Calculated properties

Compound & Symmetry & Case & Functional & E(ε) − E(0) [meV/atom] & σ (uniaxial, tension positive) [GPa] \\
\hline
hexagonal NaYO$_2$ & P6$_3$/mmc, No. 194 & [11$\bar{2}$0] axis strained uniaxially by +1% & TM & 0.647 & 1.763 \\